Ca2Co2Ge2C [C2/m, #12]; DFT (r2SCAN); ⟨V_Bader⟩(Ca) 13.2 Å³; ⟨V_Bader⟩(Co) 14.6 Å³; ⟨V_Bader⟩(Ge) 23.1 Å³; ⟨V_Bader⟩(C) 14.3 Å³
PrRhGe3 [I4mm, #107]; DFT (r2SCAN); ⟨V_Bader⟩(Pr) 20.8 Å³; ⟨V_Bader⟩(Rh) 20.4 Å³; ⟨V_Bader⟩(Ge) 19.0 Å³
Sr2CeBiO6 [P2_1/c, #14]; DFT (r2SCAN); ⟨V_Bader⟩(Sr) 17.2 Å³; ⟨V_Bader⟩(Ce) 15.5 Å³; ⟨V_Bader⟩(Bi) 15.2 Å³; ⟨V_Bader⟩(O) 15.4 Å³
Rb3Dy3US8 [R-3m, #166]; r2SCAN+rVV10; ⟨V_Bader⟩(Rb) 27.9 Å³; ⟨V_Bader⟩(Dy) 15.8 Å³; ⟨V_Bader⟩(U) 19.5 Å³; ⟨V_Bader⟩(S) 33.1 Å³
MgPt3Sn5 [C2/c, #15]; DFT (r2SCAN); ⟨V_Bader⟩(Mg) 6.4 Å³; ⟨V_Bader⟩(Pt) 27.0 Å³; ⟨V_Bader⟩(Sn) 21.8 Å³
Tl2TiF6 [P-3m1, #164]; DFT (r2SCAN); ⟨V_Bader⟩(Tl) 26.8 Å³; ⟨V_Bader⟩(Ti) 6.5 Å³; ⟨V_Bader⟩(F) 14.2 Å³
CaCu6Zn6 [Immm]; DFT (r2SCAN); ⟨V_Bader⟩(Ca) 12.8 Å³; ⟨V_Bader⟩(Cu) 13.7 Å³; ⟨V_Bader⟩(Zn) 14.5 Å³
Sr3PdAs2 [Pnma, #62]; r2SCAN+rVV10; ⟨V_Bader⟩(Sr) 20.9 Å³; ⟨V_Bader⟩(Pd) 25.4 Å³; ⟨V_Bader⟩(As) 38.6 Å³